formula & symmetry & case & theory & result \\
\hline
Ge1 O4 W1 & Pna2$_{1}$ & - & r²SCANh & theoretical band gap 2.15 eV \\
La2 Lu1 N7 Th4 & P1 & (11-1) face & r²SCAN & surface energy γ 1.25 J/m² \\